Computed values

Formula; Space group; Case; Functional; Remark; Total energy with respect to the C2/m configuration with 47% unlike-atom pairs [meV/atom]
FeCo3Si2; C2/m; C2/m order with 41% unlike pairs; HSE06; doubtful: it includes the strain energy of another functional's geometry; 232